DFT results

With r2SCAN+U, we obtain for sodium tetrafluoroferrate (space group P2_12_12) a net spin moment of 0.0 Bohr magnetons per atom.